compound  case  theory  remark  result
CH₃CH₂OH(ad) → CH₂CH₂OH(ad) + H(ad) on Cp/Ir(111) (Cp precoverage 1.9 × 10¹⁴ cm⁻²)  1.61 nm² cell  rev-vdW-DF2  the layer has a lower arrangement that the search missed  d_TS(C-H), breaking bond 1.44 Å; rigid-slab imaginary frequency at the first-order saddle point, given as a positive number 810 cm^-1; q_Bader(ads) at the TS 0.03 e; ZPE correction to the forward barrier -0.13 eV
the reaction Ru(C6H6)(chd)* → Ru(cyclo[CCHCHCHCHCH])(chd)* + H* on Ru(10-15) precovered with 11.8 H per nm²  1.69 nm² cell, chd: 1,3-cyclohexadiene  rev-vdW-DF2  -  d_TS(C-H), breaking bond 1.69 Å; rigid-slab imaginary frequency at the first-order saddle point, given as a positive number 787 cm^-1; q_Bader(ads) at the TS -0.39 e; ZPE correction to the forward barrier -0.20 eV
the reaction CHC(O)CHCO* + O* → CC(O)CHCO* + OH* on Rh(100)  -  rev-vdW-DF2  -  d_TS(C-H), breaking bond 1.36 Å; H-O separation at the saddle point for the nascent bond 1.30 Å; rigid-slab imaginary frequency at the first-order saddle point, given as a positive number 1573 cm^-1; q_Bader(ads) at the TS -1.59 e; ZPE correction to the forward barrier -0.11 eV
the reaction MoO2(acac)2* + O* → MoO2(CH3C(O)CC(CH3)O)(acac)* + OH* on Mo(110) precovered with 9.1 O per nm²  1.75 nm² cell, acac: acetylacetonate  rev-vdW-DF2  -  d_TS(C-H), breaking bond 1.59 Å; H-O separation at the saddle point for the nascent bond 1.19 Å; rigid-slab imaginary frequency at the first-order saddle point, given as a positive number 1357 cm^-1; q_Bader(ads) at the TS -2.99 e; ZPE correction to the forward barrier -0.16 eV